First-principles data

According to DFT-r2SCAN, Pd3Sr2Sb in R-3m has a partial DOS of Sr 4d states at EF per eV and Sr atom of 0.38, a partial DOS of Pd 4d states at EF per eV and Pd atom of 0.19, a partial DOS of Sb 5s states at EF per eV and Sb atom of 0.079 and a partial DOS of Sb 5p states at EF per eV and Sb atom of 0.24.

According to r2SCAN+rVV10, VTi3Te8 in R-3m has a partial DOS of Ti 3d states at EF per eV and Ti atom of 0.55, a partial DOS of V 3d states at EF per eV and V atom of 1.88, a partial DOS of Te 5s states at EF per eV and Te atom of 0.004 and a partial DOS of Te 5p states at EF per eV and Te atom of 0.20.

According to DFT-r2SCAN, Sn2GeAsP2 in Fmm2 has a partial DOS of P 3p states at EF per eV and P atom of 0.15.

According to r2SCAN+rVV10, Bi6In2Sr5 in Pbam has a partial DOS of Sr 4d states at EF per eV and Sr atom of 0.083, a partial DOS of In 5s states at EF per eV and In atom of 0.003, a partial DOS of In 5p states at EF per eV and In atom of 0.029, a partial DOS of Bi 6s states at EF per eV and Bi atom of 0.007 and a partial DOS of Bi 6p states at EF per eV and Bi atom of 0.26.

At the DFT-r2SCAN level, Zn3RhSc3Ge2 in P-62m shows a partial DOS of Sc 3d states at EF per eV and Sc atom of 0.68, a partial DOS of Rh 4d states at EF per eV and Rh atom of 0.39, a partial DOS of Zn 3d states at EF per eV and Zn atom of 0.016, a partial DOS of Ge 4s states at EF per eV and Ge atom of 0.008 and a partial DOS of Ge 4p states at EF per eV and Ge atom of 0.25.

At the DFT-r2SCAN level, NiMnP2 in Pmn2_1 shows a partial DOS of Mn 3d states at EF per eV and Mn atom of 0.76, a partial DOS of Ni 3d states at EF per eV and Ni atom of 0.47 and a partial DOS of P 3p states at EF per eV and P atom of 0.24.

At the DFT-r2SCAN level, Zn2ScGe2 in Cmcm shows a partial DOS of Sc 3d states at EF per eV and Sc atom of 0.44, a partial DOS of Zn 3d states at EF per eV and Zn atom of 0.005, a partial DOS of Ge 4s states at EF per eV and Ge atom of 0.029 and a partial DOS of Ge 4p states at EF per eV and Ge atom of 0.23.

At the DFT-r2SCAN level, RhFeV2 in Pmma shows a partial DOS of V 3d states at EF per eV and V atom of 1.07, a partial DOS of Fe 3d states at EF per eV and Fe atom of 0.44 and a partial DOS of Rh 4d states at EF per eV and Rh atom of 0.41.

At the DFT-r2SCAN level, Co3Be2Si in P-3m1 shows a partial DOS of Co 3d states at EF per eV and Co atom of 0.37 and a partial DOS of Si 3p states at EF per eV and Si atom of 0.073.

According to DFT-r2SCAN, Zr3PdZn2 in P4/mmm has a partial DOS of Zr 4d states at EF per eV and Zr atom of 0.93, a partial DOS of Pd 4d states at EF per eV and Pd atom of 0.35 and a partial DOS of Zn 3d states at EF per eV and Zn atom of 0.010.

According to DFT-r2SCAN, ZnCu2MgLa in I-4m2 has a partial DOS of La 5d states at EF per eV and La atom of 1.25, a partial DOS of La 4f states at EF per eV and La atom of 0.14, a partial DOS of Cu 3d states at EF per eV and Cu atom of 0.089 and a partial DOS of Zn 3d states at EF per eV and Zn atom of 0.007.

According to DFT-r2SCAN, Al3Mn4V2 in P-3m1 has a partial DOS of V 3d states at EF per eV and V atom of 0.46, a partial DOS of Mn 3d states at EF per eV and Mn atom of 0.42 and a partial DOS of Al 3p states at EF per eV and Al atom of 0.27.

According to DFT-r2SCAN, AlMn5W2B2 in P4/mbm has a partial DOS of W 5d states at EF per eV and W atom of 0.52, a partial DOS of Mn 3d states at EF per eV and Mn atom of 0.70, a partial DOS of Al 3p states at EF per eV and Al atom of 0.14 and a partial DOS of B 2p states at EF per eV and B atom of 0.11.

At the DFT-r2SCAN level, In3Ir2Y2 in C2/m shows a partial DOS of Y 4d states at EF per eV and Y atom of 0.54, a partial DOS of Ir 5d states at EF per eV and Ir atom of 0.29, a partial DOS of In 5s states at EF per eV and In atom of 0.040 and a partial DOS of In 5p states at EF per eV and In atom of 0.35.

According to DFT-r2SCAN, GeV4Se8 in Imm2 has a partial DOS of Ge 4s states at EF per eV and Ge atom of 0.10, a partial DOS of Ge 4p states at EF per eV and Ge atom of 0.084, a partial DOS of V 3d states at EF per eV and V atom of 1.00 and a partial DOS of Se 4p states at EF per eV and Se atom of 0.098.

At the DFT-r2SCAN level, GaRhMg in I4mm shows a partial DOS of Rh 4d states at EF per eV and Rh atom of 0.50, a partial DOS of Ga 4s states at EF per eV and Ga atom of 0.13 and a partial DOS of Ga 4p states at EF per eV and Ga atom of 0.44.

According to DFT-r2SCAN, Mg3In4 in Cmmm has a partial DOS of In 5s states at EF per eV and In atom of 0.097 and a partial DOS of In 5p states at EF per eV and In atom of 0.39.

At the DFT-r2SCAN level, InRhSc2 in P4/mmm shows a partial DOS of Sc 3d states at EF per eV and Sc atom of 0.67, a partial DOS of Rh 4d states at EF per eV and Rh atom of 0.59, a partial DOS of In 5s states at EF per eV and In atom of 0.045 and a partial DOS of In 5p states at EF per eV and In atom of 0.29.

According to DFT-r2SCAN, Ir4MnY2Ge3 in P-4m2 has a partial DOS of Y 4d states at EF per eV and Y atom of 0.64, a partial DOS of Mn 3d states at EF per eV and Mn atom of 0.40, a partial DOS of Ir 5d states at EF per eV and Ir atom of 0.37, a partial DOS of Ge 4s states at EF per eV and Ge atom of 0.037 and a partial DOS of Ge 4p states at EF per eV and Ge atom of 0.35.

According to DFT-r2SCAN, Al5Mg12Ba2 in R-3m has a partial DOS of Ba 5d states at EF per eV and Ba atom of 0.54 and a partial DOS of Al 3p states at EF per eV and Al atom of 0.41.

According to DFT-r2SCAN, Ga7MgLa2 in P-4m2 has a partial DOS of La 5d states at EF per eV and La atom of 0.88, a partial DOS of La 4f states at EF per eV and La atom of 0.19, a partial DOS of Ga 4s states at EF per eV and Ga atom of 0.10 and a partial DOS of Ga 4p states at EF per eV and Ga atom of 0.24.

At the DFT-r2SCAN level, InAuNb6 in Pm-3 shows a partial DOS of Nb 4d states at EF per eV and Nb atom of 1.69, a partial DOS of Au 5d states at EF per eV and Au atom of 0.39, a partial DOS of In 5s states at EF per eV and In atom of 0.052 and a partial DOS of In 5p states at EF per eV and In atom of 0.34.

According to DFT-r2SCAN, In2Ag2Ca2Ba in R-3m has a partial DOS of Ba 5d states at EF per eV and Ba atom of 0.65, a partial DOS of Ca 3d states at EF per eV and Ca atom of 0.56, a partial DOS of Ag 4d states at EF per eV and Ag atom of 0.084, a partial DOS of In 5s states at EF per eV and In atom of 0.024 and a partial DOS of In 5p states at EF per eV and In atom of 2.00.

According to DFT-r2SCAN, Ga8Cu2Ni3 in Cmmm has a partial DOS of Ni 3d states at EF per eV and Ni atom of 0.49, a partial DOS of Cu 3d states at EF per eV and Cu atom of 0.089, a partial DOS of Ga 4s states at EF per eV and Ga atom of 0.064 and a partial DOS of Ga 4p states at EF per eV and Ga atom of 0.27.

According to DFT-r2SCAN, Ir4CoY2Si3 in P-4m2 has a partial DOS of Y 4d states at EF per eV and Y atom of 0.54, a partial DOS of Co 3d states at EF per eV and Co atom of 0.53, a partial DOS of Ir 5d states at EF per eV and Ir atom of 0.34 and a partial DOS of Si 3p states at EF per eV and Si atom of 0.34.

According to DFT-r2SCAN, Ni8In2Bi in P4/mmm has a partial DOS of Ni 3d states at EF per eV and Ni atom of 0.73, a partial DOS of In 5s states at EF per eV and In atom of 0.072, a partial DOS of In 5p states at EF per eV and In atom of 0.16, a partial DOS of Bi 6s states at EF per eV and Bi atom of 0.020 and a partial DOS of Bi 6p states at EF per eV and Bi atom of 0.24.

According to DFT-r2SCAN, Au2Ir4B3 in Amm2 has a partial DOS of Ir 5d states at EF per eV and Ir atom of 0.45, a partial DOS of Au 5d states at EF per eV and Au atom of 0.11 and a partial DOS of B 2p states at EF per eV and B atom of 0.11.

At the DFT-r2SCAN level, Al4YLa in F-43m shows a partial DOS of La 5d states at EF per eV and La atom of 1.26, a partial DOS of La 4f states at EF per eV and La atom of 0.097, a partial DOS of Y 4d states at EF per eV and Y atom of 1.09 and a partial DOS of Al 3p states at EF per eV and Al atom of 0.51.

According to DFT-r2SCAN, PdUAs2 in P4/nmm has a partial DOS of U 6d states at EF per eV and U atom of 0.14, a partial DOS of U 5f states at EF per eV and U atom of 0.95, a partial DOS of Pd 4d states at EF per eV and Pd atom of 0.28, a partial DOS of As 4s states at EF per eV and As atom of 0.009 and a partial DOS of As 4p states at EF per eV and As atom of 0.14.

At the DFT-r2SCAN level, Al2TaHf in P4/mmm shows a partial DOS of Hf 5d states at EF per eV and Hf atom of 0.67, a partial DOS of Ta 5d states at EF per eV and Ta atom of 0.86 and a partial DOS of Al 3p states at EF per eV and Al atom of 0.16.

According to DFT-r2SCAN, SrAlF6 in Fm-3m has a partial DOS of Sr 4d states at EF per eV and Sr atom of 0.031, a partial DOS of Al 3p states at EF per eV and Al atom of 0.004 and a partial DOS of F 2p states at EF per eV and F atom of 1.79.

At the DFT-r2SCAN level, TaNb2Au in Cmmm shows a partial DOS of Ta 5d states at EF per eV and Ta atom of 0.67, a partial DOS of Nb 4d states at EF per eV and Nb atom of 0.67 and a partial DOS of Au 5d states at EF per eV and Au atom of 0.13.